At the r2SCAN+rVV10 level, the Ar_i defect in trigonal Te (P3121, no. 152) shows a nearest-neighbour distance d_NN of Ar (neighbour: Te), charge 0 of 3.09 Å.